{"formula": "Ce2Ni3ZnSi4", "sg": "P-4m2", "case": "(104) surface", "xc": "r2SCAN meta-GGA", "E_surf [J/m²]": 1.45}
{"formula": "Y5Cd4Al", "sg": "P4/mmm", "case": "(103) surface", "xc": "r2SCAN meta-GGA", "E_surf [J/m²]": 1.22}
{"formula": "YCu2P2", "sg": "P-3m1", "case": "(10-11) surface", "xc": "r2SCAN meta-GGA", "E_surf [J/m²]": 0.76}
{"formula": "NaCrGe2O6 pyroxene", "case": "(11-1) surface", "xc": "r²SCAN+U", "remark": "perhaps lowered by a distortion", "E_surf [J/m²]": 1.20}
{"formula": "LuCu4In", "sg": "F-43m", "case": "(100) surface", "xc": "r2SCAN meta-GGA", "E_surf [J/m²]": 1.66}
{"formula": "TaMo4", "sg": "I4/m", "case": "(110) surface", "xc": "r2SCAN meta-GGA", "E_surf [J/m²]": 3.41}
{"formula": "Sr3Nb2O8", "sg": "R-3m", "case": "(11-23) surface", "xc": "r2SCAN meta-GGA", "E_surf [J/m²]": 0.72}
{"formula": "CdSbSe2Cl", "sg": "C2/m", "case": "(100) surface", "xc": "r²SCAN+rVV10", "E_surf [J/m²]": 0.33}
{"formula": "KCa2LaF8", "sg": "I4/mmm", "case": "(213) surface", "xc": "r2SCAN meta-GGA", "E_surf [J/m²]": 0.54}
{"formula": "Ce3GeTe2", "sg": "C2/m", "case": "(130) surface", "xc": "r2SCAN meta-GGA", "E_surf [J/m²]": 0.91}
{"formula": "arsenopyrite (iron arsenide sulfide)", "case": "(001) surface, spin-unpolarized", "xc": "r²SCAN+rVV10", "E_surf [J/m²]": 1.48}
{"formula": "HfTiW4", "sg": "F-43m", "case": "(111) surface", "xc": "r2SCAN meta-GGA", "E_surf [J/m²]": 3.31}
{"formula": "Mg2GaSbN4", "sg": "Pc", "case": "(010) surface", "xc": "r2SCAN meta-GGA", "E_surf [J/m²]": 1.42}
{"formula": "Ca2LaTaO6", "sg": "Pc", "case": "(10-1) surface", "xc": "r2SCAN meta-GGA", "E_surf [J/m²]": 1.22}
{"formula": "Ag2In2Te3S", "sg": "C2", "case": "(110) surface", "xc": "r²SCAN+rVV10", "E_surf [J/m²]": 0.40}
{"formula": "Sc4Ni3Ga", "sg": "Im-3m", "case": "(211) surface, spin-unpolarized", "xc": "r2SCAN meta-GGA", "E_surf [J/m²]": 1.52}
{"formula": "Sc3PdGa3", "sg": "C2/m", "case": "(10-1) surface", "xc": "r2SCAN meta-GGA", "E_surf [J/m²]": 1.41}
{"formula": "Sr2CaSn5", "sg": "Cmcm", "case": "(101) surface", "xc": "r2SCAN meta-GGA", "E_surf [J/m²]": 0.53}
{"formula": "MgCu2", "sg": "P63/mmc", "case": "(21-30) surface", "xc": "r2SCAN meta-GGA", "E_surf [J/m²]": 1.42}
{"formula": "Hg3BeSe4", "sg": "I-42m", "case": "(110) surface", "xc": "r²SCAN+rVV10", "E_surf [J/m²]": 0.38}
{"formula": "YSn2", "sg": "Cmcm", "case": "(101) surface", "xc": "r2SCAN meta-GGA", "E_surf [J/m²]": 0.93}
{"formula": "V3P", "sg": "P42/n", "case": "(110) surface", "xc": "r2SCAN meta-GGA", "E_surf [J/m²]": 2.18}
{"formula": "MgCdGe2P4", "sg": "I-4", "case": "(211) surface", "xc": "r2SCAN meta-GGA", "E_surf [J/m²]": 0.86}
{"formula": "Ag2Ga2Te3Se", "sg": "C2", "case": "(110) surface", "xc": "r2SCAN meta-GGA", "E_surf [J/m²]": 0.30}